We ran PET-OMat-S+D3(BJ) (machine-learned potential) on trigonal Hg₂SSe [P3m1] (remark: without LO-TO splitting) and found that its maximum zone-center phonon frequency (no LO-TO splitting) is 265 1/cm. When Mg2Zn3O5 [Imm2] (-0.75% biaxial strain in the (001) plane) is calculated with PET-OMAD-S (machine-learned potential), the strain energy per atom is 0.451 meV/atom and the avg. in-plane stress (+ = tension) is -0.815 GPa. When hexagonal AgHgIn₆ [P6̄m2] (ε_biax = -1% in the (0001) plane) is calculated with PET-MAD-S 1.6 (machine-learned potential) (remark: doubtful: it relaxed to a cell whose proportions differ from the given one's by over 8%), the strain energy per atom is 0.643 meV/atom and the avg. in-plane stress (+ = tension) is -0.471 GPa. We ran LDA on hexagonal Ga₄N₃P [P6̄m2] and found that its volume per atom is 16.7 A^3/atom. We ran PBEsol on cubic CaPbCrNbO₆ [F4̄3m] and found that its volume per atom is 11.9 A^3/atom. When La2ZnTi3O10 [I-4m2] (-0.8% biaxial strain in the (110) plane) is calculated with PBE, the calculated band-gap energy is 2.12 eV. When Ti5C2N3 [R-3m] (-3% biaxial strain in the (0001) plane) is calculated with PBEsol, the out-of-plane strain ε_⊥ for the (0001) orientation is 1.812 %. When rhombohedral ZnCl₂ [R3̄m] is calculated with WC, the calculated smallest direct gap is 4.170 eV. We ran Stillinger-Weber (force field) on monoclinic Zn₅S₃Te₂ [C2] (+3% uniaxial deformation along [010], cell otherwise fixed) and found that its strain energy per atom is 7.767 meV/atom and its σ (uniaxial, tension positive) is 3.491 GPa. We ran PBEsol on monoclinic HfSi₃O₈ [P2/m] and found that its m_h* (harmonic average over directions) is 1.608 mₑ. We ran PBE+D3(BJ) on trigonal In₂Ga₂SSe₃ [P3m1] and found that its m_h* (harmonic average over directions) is 0.359 mₑ, its G_Hill is 16.04 GPa, its modulus of elasticity (Hill average) is 40.62 GPa, its elastic constant C11 is 76.20 GPa and its elastic constant C12 is 22.81 GPa. When trigonal In₂NiSn [P3m1] is calculated with PBE, the cell parameter a is 3.393 Å, the lattice constant c is 9.171 Å, the density ρ is 7.390 g/cm³, the nearest-neighbor distance averaged over all atoms is 2.823 Å, the shortest In nearest-neighbour distance is 2.680 Å and the longest In bond length in the first coordination shell is 3.462 Å. When rhombohedral CdB₂ZrO₆ [R3̄] (ε_biax = +2% in the (0001) plane) is calculated with PBE, the calculated band-gap energy is 3.61 eV. We ran PBEsol on orthorhombic YZnSn [Ima2] and found that its enthalpy of formation is -0.53 eV per atom. We ran PBEsol on tetragonal Co₃NiSi₈ [I4/mmm] ((001)-plane biaxial strain: +2%, cell clamped out of plane) and found that its DOS within ~0.4 eV of E_F is 0.295 states/eV per atom. When La2FeTiS6 [Fm-3m] is calculated with PBE, the enthalpy of formation is -1.35 eV per atom. We ran PBE on cubic La₅Fe₃Al₂ [I2₁3] and found that its magnetization M is 0.00 μ_B/atom. We ran HSE06@PBE on rhombohedral CdZnS₂ [R3m] and found that its calculated smallest direct gap is 2.375 eV. When tetragonal SrBaRhO₄ [I4mm] ((001)-plane biaxial strain: +2.4%, cell clamped out of plane) is calculated with PBEsol, the strain energy per atom is 15.20 meV/atom and the avg. in-plane stress (+ = tension) is 6.747 GPa. We ran PBEsol on cubic CaSrFeBiO₆ [F4̄3m] (remark: not the ground state) and found that its magnetization M is 0.29 μ_B/atom. We ran PBE on HfTi4N5 [R-3m] (-0.75% uniaxial strain along [11-20]) and found that its volume per atom is 10.0 A^3/atom. When trigonal Sc₄GaAlAs₆ [P3m1] (fixed In₄GaAlAs₆ cell) is calculated with PBE, the calculated band-gap energy is 0.93 eV. We ran PBEsol on TaZr3Si3Ge [Pmm2] and found that its DOS within ~0.2 eV of E_F is 0.494 states/eV per atom. We ran PBEsol on tetragonal ThSb₂ [P4/nmm] (ε_biax = +0.75% in the (110) plane) and found that its out-of-plane strain ε_⊥ for the (110) orientation is -0.380 %.